Computed values

When Sc substituting for Zr in HfZrO4 in P21 (1 in 4) is calculated with DFT (PBE), the substitution energy E_sub is 2.45 eV. We ran DFT (PBEsol) on a (11-20) slab of magnesium scandium gallium oxide MgScGaO4 in R3m (film thickness 8.2 Å) and found that its E_vac − E_VBM is 5.70 eV. We ran DFT (r2SCAN) on Bi2Se2IBr in Pmn21 and found that its m_h* (harmonic average over directions) is 1.027 m_e. We ran DFT (PBEsol) on nitrogen at the carbon position (N(C)) in rock-salt titanium carbide in Fm-3m (1 out of 27) (remark: doubtful: it includes the strain energy of another functional's geometry) and found that its substitution energy E_sub is -2.49 eV. We ran DFT (r2SCAN) on Sc2AlInSi4O14 in C2 and found that its m_e* is 0.93 m_e. When a (0001) slab of ytterbium magnesium antimonide YbMg2Sb2 in P-3m1 (film thickness 22.2 Å) is calculated with r²SCAN+D3(BJ) (remark: 4f levels left out), the CBM depth below vacuum is 2.56 eV. When a neutral vacancy on the oxygen sublattice (V(O)) (site 3 of 6) in indium gallium aluminum oxide InGaAl2O6 in Cm (simulation box of 30 atoms) is calculated with DFT (r2SCAN), the calculated largest gap near E_F is 2.822 eV and the calculated HOMO-LUMO gap is 2.822 eV. We ran DFT (PBEsol) on bismuth at the germanium position (Bi(Ge)) (site 6 of 6) in C1 Ge3 in P3m1 (1 out of 24) and found that its density of states within about 0.4 eV of the Fermi energy is 0.240 states/eV per atom. We ran DFT (PBE) on a neutral nitrogen antisite on the carbon site (N(C)) in C1 N2 Nb2 Ti1 in P-3m1 (24-atom supercell, elemental reference states) and found that its E_form is -0.87 eV. When the (11-20) surface of Pd2SeTe in P-6m2 (6.1 Å film) is calculated with DFT (PBE), the electron work function is 4.76 eV. We ran revPBE+D3(BJ) on a (11-20) slab of Sr-Cu-Ga compound SrCu2Ga in R-3m (film thickness 8.5 Å) and found that its electron work function is 3.42 eV. We ran DFT (PBEsol) on a (11-20) slab of zirconium tungsten titanium carbide ZrWTi2C4 in R-3m (film thickness 6.2 Å) and found that its surface energy is 3.36 J m-2. When hexagonal vanadium disilicide (0001) (film thickness 12.6 Å) is calculated with DFT (r2SCAN) (remark: doubtful), the electron work function is 4.06 eV. Experiment gives VSi2 (P6222) a work function of 3.2 eV (298 K). We ran PET-OMAD-S (machine-learned potential) on a (110) slab of scandium aluminum nitride Sc4AlN5 in I4/m (film thickness 19.6 Å) and found that its surface energy is 2.14 J m-2. We ran DFT (PBE) on a nanosheet of tantalum molybdenum sulfide TaMoS4 and found that its density of states within about 0.4 eV of the Fermi energy is 0.424 states/eV per atom. When a (111) slab of Au-Li compound Au3Li in Pm-3m (film thickness 11.5 Å) is calculated with DFT (PBEsol) (remark: doubtful), the density of states within about 0.2 eV of the Fermi energy is 0.399 states/eV per atom. We ran MACE-MPA-0 (machine-learned potential) on the (100) surface of Li2HfO3 in C2/m (9.3 Å film) and found that its surface energy is 0.56 J m-2. When a neutral silicon antisite on the nitrogen site (Si(N)) (next to 3 Si) in Ge3 N8 Si3 in P-6 (28-atom supercell, elemental reference states) is calculated with MACE-MPA-0 (machine-learned potential), the E_form is 6.50 eV. We ran DFT (LDA) on the (111) surface of Ti3Ag in Pm-3m (11.7 Å film) and found that its electron work function is 3.97 eV. We ran PET-OMAD-S (machine-learned potential) on a neutral Ag-on-As antisite in BaAg2As2 in I4/mmm (25-atom cell, from the pure elements) and found that its E_form is 0.60 eV. We ran DFT (LDA) on As1 Ga4 P2 Sb1 (010) in Cm (film thickness 6.0 Å) (remark: doubtful: the gap is so narrow that the bands may be crossed or inverted) and found that its calculated direct band gap is 0.355 eV. When selenium at the phosphorus position (Se(P)) in As1 In3 P2 in P-3m1 (1 out of 8) is calculated with DFT (r2SCAN), the substitution energy E_sub is -1.30 eV. When Al4 Ga1 P3 Sb2 in R3m is calculated with SevenNet-0+D3(BJ) (machine-learned potential), the elastic stiffness coefficient c44 is 15.17 GPa, the Poisson's ratio from the Hill-averaged bulk and shear moduli is 0.349, the empirical-model Hv is 3.352 GPa, the polycrystalline longitudinal elastic wave velocity v_l is 5.103 km s⁻¹, the S-wave velocity of the polycrystalline material is 2.457 km s⁻¹ and the Debye temperature derived from elastic moduli is 288.2 K. We ran PBE+U on a thin (110)-oriented layer of zinc oxide (ZnO) (thickness ~10 Å, Ni replacing the outermost Zn atoms) and found that its largest on-site spin moment is 1.768 μB.